Compound  Space group  Theory  Calculated band gap [eV]
Al2 Cu2 Se3 Te1  C2  HSE06  2.09
Mo1 S16 W7  P-6m2  HSE06+D3  1.26
Ba7Cu16ScO16  I-42m  r2SCANh  0.00
N4 Nb2 Ti1  Cmcm  r2SCAN  0.00